Computed values

harmonic transition-state theory on optB88-vdW//rev-vdW-DF2 gives the reaction SiH4* → SiH3* + H* on Rh(211) precovered with 5.6 Cl per nm² (1.07 nm² cell) (remark: the same calculation in rev-vdW-DF2 missed its lab check on clean surfaces' barriers; an adsorbed state may be short-lived; only a state on top of the layer, and a chemisorbed one may have been missed; it may split as it lands; no saddle, as the path falls straight to the products) a log10 of the forward rate constant in s⁻¹ at 200 °C of 11.3, a log10 of the forward rate constant in s⁻¹ at 300 °C of 11.2 and a log10 of the forward rate constant in s⁻¹ at 400 °C of 11.2.

harmonic transition-state theory on optB88-vdW//rev-vdW-DF2 gives Ir(100): cyclo[C(O)CCH2CHCCCH2CH2]* → cyclo[C(O)CCHCHCCCH2CH2]* + H* (remark: the same calculation in rev-vdW-DF2 missed its lab check on barriers) a log10 of the forward rate constant in s⁻¹ at 200 °C of 7.0, a log10 of the forward rate constant in s⁻¹ at 300 °C of 8.1, a log10 of the forward rate constant in s⁻¹ at 400 °C of 9.0 and a log10(k_rev/s⁻¹) at 300 °C, per site at unit coverages of 6.4.

harmonic transition-state theory on RPBE//rev-vdW-DF2 gives the reaction Ru(dmpd)2* → Ru(CH3C(CH)CHC(CH2)CH3)(dmpd)* + H* on Ru(0001) precovered with 5.0 O per nm² (1.59 nm² cell, dmpd: 2,4-dimethylpentadienyl) (remark: may be too fast, as any rise to the separated fragments isn't counted; the reactant is unbound in this method, so this means little) a log10 of the forward rate constant in s⁻¹ at 200 °C of 10.0, a log10 of the forward rate constant in s⁻¹ at 300 °C of 10.6 and a log10 of the forward rate constant in s⁻¹ at 400 °C of 11.1.

harmonic transition-state theory on optB88-vdW//rev-vdW-DF2 predicts that the reaction BH3* + F* → BH2* + HF* on Mo(321) precovered with 10.8 F per nm² (1.11 nm² cell) (remark: the same calculation in rev-vdW-DF2 missed its lab check on clean surfaces' barriers; the layer rearranges into a higher form than its reference, and a lower one may exist) has a log10 of the forward reaction rate per site in s⁻¹ at unit coverages and 200 °C of 0.5, a log10 of the forward reaction rate per site in s⁻¹ at unit coverages and 300 °C of 2.8 and a log10 of the forward reaction rate per site in s⁻¹ at unit coverages and 400 °C of 4.5.